1. Sr3IrO6 in R-3, S substituting for O (site 1 of 2), 1 in 24: DFT (r2SCAN) (remark: not the ground state) M_tot per cell 12 μ_B, max. atomic spin moment ms 1.398 μ_B
2. V3Mo3Sb2 in R32, Fe substituting for Mo, 1 in 12: DFT (PBEsol) (remark: doubtful) M_tot per cell 1.304 μ_B
3. Y3CuSnS7 in P63, P substituting for S (site 1 of 3), 1 in 14: DFT (r2SCAN) (remark: doubtful: the moment doesn't fit the electron count, so bands are partly filled on this k-mesh) M_tot per cell 0.817 μ_B, max. atomic spin moment ms 0.210 μ_B
4. Ruddlesden-Popper ZrBa₂O₄ in I4/mmm, P atom occupying an O lattice site (next to 2 Zr), 1-in-20 replacement: HSEsol M_tot per cell 1 μ_B, max. atomic spin moment ms 0.473 μ_B
5. Bi₂NiF₈, Hf atom occupying a Bi lattice site in a sheet, 1-in-6 replacement: r2SCAN+rVV10 (remark: not the ground state) M_tot per cell 5 μ_B, max. atomic spin moment ms 1.537 μ_B
6. Mg5MnS6 in C2/m, neutral Mg vacancy (site 2 of 3), 36-atom cell: DFT (PBEsol) M_tot per cell 13 μ_B, max. atomic spin moment ms 4.287 μ_B
7. CaGeO₃ perovskite in Pnma, Er atom occupying a Ca lattice site, 1-in-8 replacement: DFT (PBEsol) (remark: doubtful) M_tot per cell 2.741 μ_B, max. atomic spin moment ms 2.627 μ_B
8. olivine-type CoPO₄, Mg atom occupying a Co lattice site, 1-in-8 replacement: BEEF-vdW (remark: not the ground state; doubtful: the moment doesn't fit the electron count, so bands are partly filled on this k-mesh) M_tot per cell 23.4 μ_B, max. atomic spin moment ms 2.881 μ_B
9. LiO₂ in P2₁/c, F atom occupying an O lattice site (4-fold site), 1-in-32 replacement: DFT (PBEsol) (remark: doubtful: the cell isn't fully relaxed) M_tot per cell 0.805 μ_B, max. atomic spin moment ms 0.345 μ_B
10. SrCu2B2O6 in I4/mcm, Fe substituting for Cu, 1 in 8: DFT (PBEsol) (remark: not the ground state) M_tot per cell 9 μ_B, max. atomic spin moment ms 2.166 μ_B
11. MgCa₅S₆ in C2/m, In atom occupying a Ca lattice site (site 1 of 3), doped with 20% indium: DFT (PBEsol) (remark: doubtful) M_tot per cell 0.146 μ_B, max. atomic spin moment ms 0.046 μ_B
12. Ti₃Pb₂O₈ in P1̄, Sb atom occupying a Pb lattice site, 1-in-4 replacement: vdW-DF-cx M_tot per cell 0.994 μ_B, max. atomic spin moment ms 0.509 μ_B
13. double perovskite TaAlSr₂O₆ in Fm3̄m, In atom occupying a Sr lattice site, doped with 12.5% indium: r2SCAN+rVV10 M_tot per cell 1 μ_B, max. atomic spin moment ms 0.472 μ_B
14. CaIrO3-type MgGeO₃, In atom occupying a Ge lattice site, doped with 8.33% indium: WC M_tot per cell 0.998 μ_B, max. atomic spin moment ms 0.084 μ_B
15. InTe-II, Gd atom occupying an In lattice site, 1-in-16 replacement: hybrid DFT (HSE06) M_tot per cell 9.76 μ_B, max. atomic spin moment ms 7.220 μ_B
16. cubic perovskite SrSiO₃, Lu atom occupying a Sr lattice site, 1-in-8 replacement: TASK (remark: doubtful) M_tot per cell 0.399 μ_B, max. atomic spin moment ms 0.038 μ_B
17. AlIn₆P₂As₅ in Cm, neutral Al on the P site (next to 4 In), calculated in a cell of 42 atoms: DFT (r2SCAN) (remark: doubtful: the moment doesn't fit the electron count, so bands are partly filled on this k-mesh) M_tot per cell 1 μ_B, max. atomic spin moment ms 0.154 μ_B
18. Sr2PbO4-type SnCd₂O₄, Ru atom occupying a Cd lattice site, 1-in-8 replacement: hybrid DFT (HSE06) (remark: doubtful) M_tot per cell 0.111 μ_B, max. atomic spin moment ms 0.083 μ_B
19. Sr2GaTaO6 in Fm-3m, P substituting for O, 1 in 18: r2SCAN+rVV10 M_tot per cell 1 μ_B, max. atomic spin moment ms 0.425 μ_B
20. M-type GdTaO4 in C2/c, Pb substituting for Ta, 1 in 4: MS1 (remark: doubtful) M_tot per cell 13 μ_B, max. atomic spin moment ms 6.816 μ_B
21. CsB₃H₈ in Cmcm, neutral H monovacancy (site 1 of 3), calculated in a cell of 72 atoms: r2SCAN+rVV10 M_tot per cell 1 μ_B, max. atomic spin moment ms 0.061 μ_B
22. BaLaFeBiO6 in Cm, neutral O vacancy (site 2 of 4), 30-atom cell: hybrid DFT (HSE06) M_tot per cell 12 μ_B, max. atomic spin moment ms 4.030 μ_B
23. PdPtTi₂Ge₂ in Pm, neutral Ge monovacancy (site 7 of 8), calculated in a cell of 48 atoms: DFT (r2SCAN) (remark: doubtful) M_tot per cell 0.222 μ_B, max. atomic spin moment ms 0.086 μ_B
24. FeScBa₂O₆ in Fm3̄m, neutral Sc monovacancy, calculated in a cell of 40 atoms: r2SCAN+rVV10 (remark: not the ground state) M_tot per cell 15 μ_B, max. atomic spin moment ms 2.421 μ_B
25. ZrMg₆S₈ in I4/mmm, P atom occupying a S lattice site (6-fold site), 1-in-16 replacement: DFT (PBEsol) (remark: doubtful) M_tot per cell 0.330 μ_B, max. atomic spin moment ms 0.091 μ_B
26. SnGe₄SiN₈ in I4̄, neutral N monovacancy (next to 2 Ge and 1 Si), calculated in a cell of 28 atoms: DFT (PBEsol) (remark: doubtful) M_tot per cell 0.458 μ_B, max. atomic spin moment ms 0.035 μ_B
27. FePd2O6, neutral Pd-on-Fe antisite in a sheet, 36-atom cell: r2SCAN+rVV10 M_tot per cell 12 μ_B
28. monoclinic NbAlO₄, Ir atom occupying a Nb lattice site, doped with 25% iridium: DFT (PBEsol) M_tot per cell 2 μ_B
29. ZrBaO₃ in I4/mcm, Ir atom occupying a Zr lattice site, 1-in-6 replacement: BEEF-vdW M_tot per cell 1 μ_B, max. atomic spin moment ms 0.610 μ_B
30. Co₂Nb in Fd3̄m, Fe atom occupying a Nb lattice site, 1-in-8 replacement: DFT (PBEsol) (remark: doubtful) M_tot per cell 7.748 μ_B
31. AlBiF₆ in R3̄, Hf atom occupying a Bi lattice site, 1-in-4 replacement: AM05 M_tot per cell 1 μ_B, max. atomic spin moment ms 0.050 μ_B
32. wurtzite CdS in P63mc, Mo substituting for Cd, 1 in 18: DFT (PBEsol) (remark: doubtful: the moment doesn't fit the electron count, so bands are partly filled on this k-mesh) M_tot per cell 1 μ_B, max. atomic spin moment ms 0.520 μ_B